DFT results

chalcopyrite BeGeN2 by r2SCAN -> a-axis length 4.177 Å, c-axis length 8.429 Å, mass density 4.952 g/cc, average distance from each atom to its closest neighbor 1.794 Å
NbRh2Hg in Fmmm by r2SCAN -> a-axis length 5.864 Å, lattice constant b 5.866 Å, c-axis length 7.412 Å, mass density 13.01 g/cc, average distance from each atom to its closest neighbor 2.781 Å, average distance from Hg to its 12 nearest neighbors 2.831 Å